Within rev-vdW-DF2, SiClI(a) → SiCl(a) + I(a) on CoSi(100)-Co/Si (remark: not checked against measurements) is found to have a reaction energy with each species adsorbed separately of 0.07 eV.